Formula; Symmetry; System; Method; Remark; Result; experiment
monoclinic NaPS2; No. 15; -; PET-MAD-S 1.6 (machine-learned potential); without LO-TO splitting; top zone-centre optical mode 473 cm-1; -
tetragonal AgAlS4Si; No. 82; -; PET-MAD-S 1.6+D3(BJ) (machine-learned potential); -; "G_Hill 22.30 GPa; Hill-averaged Young's modulus 57.22 GPa; elastic modulus C11 64.34 GPa; elastic modulus C12 26.48 GPa; elastic modulus C13 38.11 GPa; elastic modulus C33 62.24 GPa"; -
CaCu2Sn2; C2/m; -0.5% uniaxial strain along [001]; DFT (r2SCAN); -; volume per atom 21 Å³ per atom; -
rhombohedral CNH6F; No. 160; -; DD-r2SCANH; -; calculated VBM–CBM gap 11.3 eV; -
Heusler Co2FeSi; -; -; HSEsol; -; calculated VBM–CBM gap 0.0 eV; -
LaSeO3Cl; P21/m; -; DFT (r2SCAN); -; static relative permittivity 9; -
orthorhombic Cu2InY2; No. 71; -; DFT-PBEsol; -; "polycrystalline longitudinal sound velocity 4.231 km s⁻¹; v_t (polycrystal) 2.111 km s⁻¹; Debye characteristic temperature from elastic data 257.9 K"; -
rhombohedral AsBeK2PRb2; No. 160; under uniaxial strain of -3% in the [11-20] direction; r2SCAN+D4; without LO-TO splitting; top zone-centre optical mode 844 cm-1; -
B2 cesium iodide; -; under 2 GPa pressure; r2SCAN0; -; calculated VBM–CBM gap 6.0 eV; CsI (B2 (CsCl type), Pm-3m): band gap = 6.4 eV (at zero pressure)
rhombohedral PdS2Sn; No. 166; constrained to the PdSnSe2 lattice; DFT-PBEsol; -; "product of resistivity and electron mean free path in the ab plane 9.562 10⁻¹⁶ Ω m²; c-axis resistivity scaling figure of merit (ρ_0λ) 9.453 10⁻¹⁶ Ω m²"; -
rhombohedral MgSrZn2; No. 160; -; DFT-PBEsol; without LO-TO splitting; top zone-centre optical mode 223 cm-1; -
Mg3ZnS4; P-43m; -; DFT-PBEsol; -; "average ε_∞ 4.551; static refractive index n(0) averaged over directions 2.133; refractive index difference n_e − n_o 0.000"; -
trigonal AlGa3N3Sb; No. 156; -; LAK; -; volume per atom 16 Å³ per atom; -
Ba3SrTa2S9; P-3m1; -; DFT-PBEsol; -; "orientationally averaged effective hole mass (harmonic average) 0.703 mₑ; G_Hill 22.28 GPa; Hill-averaged Young's modulus 57.99 GPa; elastic modulus C11 91.95 GPa; elastic modulus C12 34.89 GPa"; -
cubic F6InY; No. 225; -; DFT-PBEsol; -; "G_Hill 32.39 GPa; Hill-averaged Young's modulus 86.12 GPa; elastic modulus C11 216.7 GPa; elastic modulus C12 17.96 GPa; elastic modulus C44 11.66 GPa"; -
tetragonal AgAu2W; No. 123; -; DFT-PBEsol; -; "elastic modulus C13 168.4 GPa; elastic modulus C33 221.7 GPa; elastic modulus C44 70.90 GPa; ħω_p (directional average) 5.972 eV; unscreened plasma energy in the basal plane 6.678 eV; Drude plasma frequency for light polarized along c 4.218 eV"; -
Sr2Ca4TeSe5; C2; +2.25% shear strain between [100] and [010]; DFT (r2SCAN); -; "strain energy 1.399 meV per atom; shearing stress 0.693 GPa"; -
Hf4S3Se3Te2; P3m1; -; r2SCAN+rVV10; without LO-TO splitting; top zone-centre optical mode 301 cm-1; -
tetragonal Ag2BO4Sc; No. 82; constrained to the Ag2AlBO4 lattice; hybrid DFT (HSE06); -; calculated direct gap E_g,dir 2.899 eV; -
hexagonal Ag3CuTi2; No. 187; (11-20) plane strained biaxially by -0.75%; EAM (force field); -; lowest optical phonon frequency at Γ (imaginary shown as negative) -39.72 cm-1; -
La2SeO5; Aem2; -; rVV10; -; lowest optical phonon frequency at Γ (imaginary shown as negative) -44.73 cm-1; -
tetragonal ordered Ba0.5Sr0.5O; No. 123; -; hybrid DFT (HSE06); -; "density 5.536 g/cm3; mean NN distance 2.679 Å; unit-cell edge length a 3.793 Å; unit cell dimension c 5.358 Å; average nearest-neighbor distance at the 6-coordinate Ba site 2.681 Å"; -
tetragonal Au2NbV; No. 123; (110) plane strained biaxially by +0.75%; hybrid DFT (HSE06); -; calculated VBM–CBM gap 0.0 eV; -
tetragonal C4HfVW2; No. 123; -; DFT-PBEsol; without LO-TO splitting; top zone-centre optical mode 746 cm-1; -